tetragonal La₅Sb₄S (I4/m) / r²SCAN+rVV10 / states at the Fermi level per eV per atom of its element (La 5d): 0.38 / states at the Fermi level per eV per atom of its element (La 4f): 0.053 / states at the Fermi level per eV per atom of its element (Sb 5s): 0.001 / states at the Fermi level per eV per atom of its element (Sb 5p): 0.074 / states at the Fermi level per eV per atom of its element (S 3p): 0.027
Cr2(SO4)3 (R-3) / r²SCAN+U shifted to the HSE06 gap / refractive index at long wavelengths: 1.72 / electronic permittivity: 2.95 / refractive index at 589 nm: 1.74 / birefringence at long wavelengths: 0.002 / birefringence at 589 nm: 0.002 / Abbe number: 38
orthorhombic NaEuTi₂O₆ (Pmn2₁) / r²SCAN / nearest neighbours (Ti–O): 1.89 Å / nearest neighbours (Eu–O): 2.33 Å / nearest neighbours (Na–O): 2.34 Å
orthorhombic ordered Mg₁.₅Zn₀.₅Ag (Cmmm) / r²SCAN / states at the Fermi level: 0.26 per eV per atom
Nb5Si3N (P63/mcm) / r²SCAN / bulk modulus: 217 GPa
Zn2FeTeO6 (P1) / r²SCAN+U / bulk modulus: 168 GPa
orthorhombic CrPd₃Au₂ (Cmmm) / r²SCAN / formation energy: -0.15 eV/atom
NiPt5Ag2 (I4/mmm) / r²SCAN / volume: 15.2 Å³/atom
Sr2CdTcO6 (P-1) / r²SCAN / volume: 13.5 Å³/atom
orthorhombic EuAg₂SnSe₄ (I222) / r²SCAN+rVV10 / formation energy: -0.78 eV/atom
cubic HfPdCu₄ (F4̄3m) / r²SCAN / nearest neighbours (Cu–Cu): 2.41 Å / nearest neighbours (Hf–Cu): 2.83 Å / nearest neighbours (Pd–Cu): 2.83 Å
orthorhombic MnSeO₃ (Pnma) / r²SCAN+U / electron density of states mass: 1.4 m_e / effective density of conduction states at 300 K: 4.4e+19 per cm³ / distance to the next conduction band of its spin: 0.07 eV / hole mass: 4.1 m_e / hole density of states mass: 8.1 m_e / effective density of valence states at 300 K: 5.8e+20 per cm³
tetragonal ScFeNiGe₂ (I4̄m2) / r²SCAN / electrons per atom (filled shells, Ge 4s): 1.4 / band centre from the Fermi level (filled shells, Ge 4s): -9.65 eV / electrons per atom (filled shells, Ge 4p): 3.3 / band centre from the Fermi level (filled shells, Ge 4p): -3.78 eV
orthorhombic Co₅Ir (Pmmn), 193Ir Mössbauer resonance / r²SCAN / isomer shift against Ir metal (Ir): 0.84 mm/s
cubic Lu₂Ta₂O₇ (Fd3̄m) / r²SCAN / mean Bader basin volume (Lu): 11.3 Å³ / mean Bader basin volume (Ta): 11.2 Å³ / mean Bader basin volume (O): 12.2 Å³
tetragonal Ta₄Nb₅Au (P4/mmm) / r²SCAN / shear modulus: 46.0 GPa / Young's modulus: 128 GPa / Poisson ratio: 0.39 / density: 12.8 g/cm³ / hydrostatic bulk modulus: 189 GPa / universal anisotropy index: 0.16